Computed values

- Sr2BN2Cl [R-3m]: BEEF-vdW (remark: doubtful) hole conductivity effective mass (directional harmonic mean) 4.142 m₀
- HfRePtSe$_{6}$ (hafnium rhenium platinum selenide) [No. 156]: r²SCAN+rVV10 formation energy per atom -0.66 eV atom⁻¹
- intermetallic NiAg$_{5}$ [No. 65], biaxially strained by +1.5% in the (001) plane: DFT-r2SCAN a 4.115 Å, lattice constant b 12.12 Å, length of lattice vector c 3.900 Å, D$_{calc}$ 10.22 g/cm³, average distance from each atom to its closest neighbor 2.763 Å, shortest Ag–neighbor distance in the first coordination shell 2.746 Å
- Al$_{2}$S$_{3}$ (aluminum sulfide) [No. 12]: HLE17 calculated bandgap energy 2.95 eV; vs experimental value: Al2S3 (P61): band gap = 4.1 eV
- Ti4FeS4 [I4/m]: DFT (LDA) (remark: doubtful: it includes the strain energy of another functional's geometry) formation energy per atom -1.47 eV atom⁻¹
- Mo2W3C5 [Amm2]: MACE-MPA-0 (machine-learned potential) lowest zone-center optical phonon frequency (negative if imaginary) 121.9 cm-1
- InCuSb (indium copper antimonide) [No. 216]: PET-OMat-S (machine-learned potential) G$_{VRH}$ 7.05 GPa, aggregate Young's modulus Y (VRH) 20.36 GPa, C$_{11}$ 86.87 GPa, C$_{12}$ 48.48 GPa, C$_{44}$ 3.05 GPa, VRH Poisson's ratio 0.445
- PbSnSe$_{2}$ (lead tin selenide) [No. 123]: SevenNet-l3i5 (machine-learned potential) volume 29.0 Å³ per atom